At the MS-B86bl level, orthorhombic Mg₂FePN₄ (#42) shows a largest spin moment on one atom of 3.789 μB.

At the PBEsol level, Pb4GeS5 (I4) (-2.4% biaxial strain in the (001) plane) shows a median energy of the optical transitions of 2.385 eV, an energy relative to the unstrained cell of 15.32 meV/atom and a mean in-plane stress, positive in tension of -4.227 GPa.

At the PBEsol level, orthorhombic Al₂B₂NAs₃ (#38) shows a lowest optical phonon at the zone centre (negative if imaginary) of -550.4 cm⁻¹.

At the HSE06 level, orthorhombic NiPtSe₂ (#58) (in the NiPdSe₂ lattice) shows a calculated band gap of 0.00 eV.

According to RPA@PBEsol, Ti2CoAu (P4/mmm) (remark: doubtful: it includes the strain energy of another functional's geometry) has a formation energy of -0.34 eV/atom.

At the MACE-MPA-0+D3(BJ) (machine-learned potential) level, hexagonal ordered InTe₀.₅Se₀.₅ (#187) (remark: without LO-TO splitting) shows a highest zone-center phonon frequency of 206 cm-1.

At the r2SCAN level, BaSr3O8 (Fmmm) (-3% uniaxial strain along [001]) shows a volume of 15.7 Å³/atom.

According to r2SCAN, monoclinic SiGe₂N₄ (#11) has a lattice constant a of 7.877 Å, a lattice constant b of 3.020 Å, a lattice constant c of 7.900 Å, a density of 4.661 g/cm³, a mean distance to the nearest neighbour of 1.774 Å and a β of the conventional cell of 119.6 °.

At the PBEsol level, cubic MoMnIrGe (#216) (remark: doubtful) shows a formation energy of -0.18 eV/atom.

According to PBEsol, monoclinic Al₄InGaP₄As₂ (#8) (ε_[001] = +4.5%, uniaxial) has a volume of 22.5 Å³/atom.

According to PET-OMat-S (machine-learned potential), monoclinic NaAl₂S₃I (#8) has a shear modulus (Hill average) of 12.93 GPa, a Young's modulus (Hill average) of 33.13 GPa, a Poisson's ratio (Hill average) of 0.281, a longitudinal speed of sound in a polycrystal of 4.034 km/s, a transverse speed of sound in a polycrystal of 2.226 km/s and an elastic Debye temperature of 245.3 K.

According to PBEsol, Y₂Mo₂O₇ pyrochlore (at 5 gigapascals) has a net magnetic moment of 0.36 μB/atom.

According to HSE06+D3(BJ), cubic NO2 (Im-3) has a calculated band gap of 4.37 eV.

According to r2SCAN, orthorhombic Li₂MgBr₄ (#65) (remark: doubtful) has a hole mass (harmonic mean over directions) of 0.987 m_e.

According to BEEF-vdW, SnSeO5 (C2/c) has a mean electron effective mass of 0.46 m_e.

According to HSE06+BSE, A-gadolinium(III) oxide (+1.5% equibiaxial strain in (101̄0)) (remark: doubtful) has a binding energy of the lowest direct exciton of 0.764 eV.

At the PBEsol level, Ga2Al2AsSb3 (Pmm2) (Pmm2 order) shows a volume of 27.3 Å³/atom.

At the r2SCAN level, Ca3BeN2O (P4/mmm) shows a lattice constant a of 3.504 Å, a lattice constant c of 8.110 Å, a density of 2.890 g/cm³ and a mean distance to the nearest neighbour of 1.994 Å.

At the r2SCAN level, In5GaTe8 (I-4) (at 2 GPa) shows a density of states within about 0.4 eV of the Fermi level of 0.246 states/eV per atom.

According to mTASK, tetragonal W₆PtRh (#123) has a calculated band gap of 0.00 eV.

According to PBEsol, LiLaNiSi (F-43m) has a hole mass (harmonic mean over directions) of 0.914 m_e.

According to PET-OMat-S (machine-learned potential), trigonal In₆P₃AsSb₂ (#156) has a volume of 30.2 Å³/atom.

At the PBEsol level, InAl5P2Sb4 (Cm) shows a mean electron effective mass of 0.12 m_e.

At the r2SCAN+SOC level, Sc6PtTe2 (P-62m) shows a density of states within about 0.2 eV of the Fermi level of 1.088 states/eV per atom.